DFT results

compound  method  remark  result
melt-quenched amorphous In-Sn-O (cation ratio In:Sn = 62:38)  r2SCAN meta-GGA  a learned potential made the glass  static dielectric constant 15.4
amorphous Ta62Ti38 oxide  r2SCAN+rVV10  a learned potential made the glass  density 6.415 g/cm³; Young's modulus 93.4 GPa; mean coordination of the cations 5.52; mean bond length 1.935 Å; formation energy -3.11 eV/atom
melt-quenched amorphous HfAlON (31.9 at.% Hf, 2.4 at.% Al, 62.4 at.% O and 3.3 at.% N)  r2SCAN meta-GGA  a learned potential made the glass  static dielectric constant 19.0
melt-quenched amorphous In-Zn-O (cation ratio In:Zn = 55:45)  r2SCAN meta-GGA  a learned potential made the glass  static dielectric constant 14.9
melt-quenched amorphous Ti-Hf-O (cation ratio Ti:Hf = 85:15)  r2SCAN meta-GGA  a learned potential made the glass  static dielectric constant 29.2
amorphous Zr76Hf12Ti12 oxide  r2SCAN meta-GGA  a learned potential made the glass  static dielectric constant 22.1
amorphous Sb37Ge25Se38  r2SCAN with HSE06's shift  a learned potential made the glass; this method failed a lab check: Tauc gap, between like materials  calculated Tauc gap 0.466 eV
melt-quenched amorphous Ge–Se (24 at.% Ge and 76 at.% Se)  r2SCAN with HSE06's shift  a learned potential made the glass  refractive index at 1550 nm 2.428
melt-quenched amorphous In–Ge–S (12 at.% In, 23 at.% Ge and 65 at.% S)  r2SCAN with HSE06's shift  a learned potential made the glass  refractive index at 1550 nm 2.199
a-Co–Zr–B (78 at.% Co, 7 at.% Zr and 15 at.% B)  r2SCAN meta-GGA  a learned potential made the glass  density 8.277 g/cm³; mean coordination 12.2; mean bond length 2.482 Å; formation energy -0.00569 eV/atom
melt-quenched amorphous As–Se–S (47 at.% As, 25 at.% Se and 28 at.% S)  r2SCAN meta-GGA  a learned potential made the glass  static dielectric constant 10.3
amorphous Ge8S83Te9  r2SCAN with HSE06's shift  a learned potential made the glass; this method failed a lab check: Tauc gap, between like materials  calculated Tauc gap 1.81 eV
melt-quenched amorphous titanium lanthanum aluminum oxide (La/(Ti+La+Al) = 0.34, Al/(Ti+La+Al) = 0.26)  r2SCAN+rVV10  a learned potential made the glass  density 4.727 g/cm³; Young's modulus 103 GPa; mean coordination of the cations 5.85; mean bond length 2.160 Å; formation energy -3.49 eV/atom
melt-quenched amorphous strontium tantalum hafnium oxide (Ta/(Sr+Ta+Hf) = 0.38, Hf/(Sr+Ta+Hf) = 0.22)  r2SCAN+rVV10  a learned potential made the glass  density 6.858 g/cm³; Young's modulus 76.0 GPa; mean coordination of the cations 6.27; mean bond length 2.275 Å; formation energy -3.35 eV/atom
melt-quenched amorphous Sn-In-Ga-O (cation ratio Sn:In:Ga = 73:16:11)  r2SCAN+rVV10  a learned potential made the glass  density 6.449 g/cm³; Young's modulus 121 GPa; mean coordination of the cations 5.69; mean bond length 2.065 Å; formation energy -1.77 eV/atom
melt-quenched amorphous aluminum silicon oxide (Si/(Al+Si) = 0.46)  r2SCAN meta-GGA  a learned potential made the glass  static dielectric constant 6.14